Calculations on Ti on Si's site near the interface of SiO2 on Si(001) (model 3) (within a-SiO₂, 1.6 Å beyond interface 2, first shell of 4 O) with HISS (remark: one site in one model; shallow levels aren't counted) yield a stable charge state throughout the Si band gap of 0.00 e.
With TASK, we obtain for an O vacancy with added 2 H near the interface of HfO2/SiO2 on Si(001) (located 0.1 Å into the amorphous SiO₂ film from interface 1, the upper (001) silicon surface) (remark: one site in one model; shallow levels aren't counted) a stable charge state throughout the Si band gap of 0.00 e.